Computed values

Cd2Ta2O7 [Fd-3m]; PBEsol; computed band gap 2.02 eV [measured: band gap 3.35 eV]
NbMoCo₆ [P-6m2, hexagonal], ε_[11-20] = -2.4%, uniaxial; PET-OMat-S (machine-learned potential); volume 11.6 Å³ per atom
Zn₆TeSe₅ [R32, rhombohedral]; PBE; volume 20.5 Å³ per atom
Sn₆MgZnO₈, freestanding sheet, strained +2% along both in-plane axes; CHGNet 0.3.0 (machine-learned potential); energy relative to the unstrained cell 4.261 meV/atom; mean in-plane stress, positive in tension 0.923 N/m
wurtzite BeS, P = 5 GPa; PBE; change in volume -4.767 %
AgCo₃ [Pm-3m, cubic]; PBE; formation energy 0.35 eV per atom
LaRu₂Ge₂ [I4/mmm, tetragonal], -2% isotropic strain within the (110) plane; PBEsol; volume 17.8 Å³ per atom
AlIn2GaN2As2 [P2], -1.6% uniaxial strain along [010]; MACE-MPA-0 (machine-learned potential); volume 18.8 Å³ per atom
Ba₂SrSn₃O₉ [P-3m1, trigonal]; SevenNet-l3i5 (machine-learned potential); formation energy -2.18 eV per atom
SrTi₂HfO₆ [R32, rhombohedral]; PBE; lattice constant a 5.592 Å; lattice constant c 13.22 Å; density 6.371 g/cm³; mean distance to the nearest neighbour 2.027 Å; shortest distance from Hf to its first shell of neighbours 2.040 Å; longest distance from Hf to its first shell of neighbours 2.040 Å
Hf₄S₄SeTe₃ [R3m, rhombohedral]; PET-MAD-S 1.6 (machine-learned potential); bulk modulus 40 GPa
TiZr₂S₆, freestanding sheet, uniaxially strained in-plane by +1.2%, normal to a shortest lattice vector; HSE03; ionization potential 6.61 eV